Simulation summary

| Compound | System | Functional | Remark | Stable charge with the Fermi level at the VBM of Al0.25Ga0.75N [e] | Stable charge with the Fermi level at the CBM of Al0.25Ga0.75N [e] |
|---|---|---|---|---|---|
| near-interface N-Ga3 dangling bond for Al2O3 on Al0.25Ga0.75N(0001) | Al2O3/Al0.25Ga0.75N interface 2, nitrogen-polar (000-1) orientation of the Al0.25Ga0.75N, 1.2 Å into the Al0.25Ga0.75N | HISS | one site in one model; shallow levels aren't counted | 0.00 | -1 |
| interstitial H near Si3N4 on polar Al0.25Ga0.75N faces | 1.2 Å into the Al0.25Ga0.75N from interface 1, the metal face, (0001), of Al0.25Ga0.75N against Si3N4, bonded to 1 N at charge +1, bonded to 2 Al + 1 Ga at charge -1 | r2SCAN | one site in one model; shallow levels aren't counted; its depth differs with its charge | 1 | -1 |